Computed values

compound & system & method & remark & segregation energy from the same sort of site in bulk CoSi2 (negative if bound) (most stable site) [eV] \\
\hline
Mn substituting for Si at the Σ3 (112)[1-10] symmetric tilt grain boundary in fluorite CoSi2 & 0.96 solute atoms per nm² & r²SCAN & not checked against measurements & -0.94 \\